Computed values

Crystal  Space group  Functional  Remark  Result
Mn1 O6 Ti1 Y2  P4/mmm, #123  DFT (PBEsol)  -  magnetization M 0.28 μ_B/atom
Co1 Sb2  Pa-3, #205  DFT (PBEsol)  without LO-TO splitting  highest Γ-point phonon frequency 226 cm^-1